DFT results

A neutral interstitial carbon atom (Cᵢ) in TaNbW₆ [Cmmm] (32-atom supercell, elemental reference states) was studied in vdW-DF3-opt2 (remark: doubtful: it includes the strain energy of another functional's geometry), where its defect formation energy equals 1.15 eV.

Within DFT-r2SCAN, neutral iron on the platinum site (Fe_{Pt}) in Mn₂FePt₂Ni₇ [Cmmm] (24-atom supercell, elemental reference states) is found to have a defect formation energy of 0.93 eV.

Within DFT-PBEsol, the neutral lead vacancy (V_{Pb}) in Zr₅Pb₃ [P6₃/mcm] (Pb-rich case, periodic cell with 32 atoms) is found to have a defect formation energy of 3.32 eV.

A neutral phosphorus self-interstitial (Pᵢ) in In₂GaAlP₄ [Pm] (32-atom supercell, elemental reference states) was studied in DFT-PBEsol, where its defect formation energy equals 2.82 eV.